At the M06-SX level, CsRbAsBr5 (Imm2) (remark: doubtful: it includes the strain energy of another functional's geometry) shows a mixing enthalpy with respect to I4mm Cs2AsBr5 and I4mm Rb2AsBr5 of 3.389 meV atom⁻¹.